Computed values

vanadium dioxide(110) surface (I4/m) (slab thickness = 14.1 Å) was studied in r2SCAN, where its surface energy equals 0.37 J/m².
LaFeCN(100) surface (P4/nmm) (slab thickness = 9.0 Å) was studied in WC (remark: doubtful: it includes the strain energy of another functional's geometry), where its surface energy equals 1.91 J/m².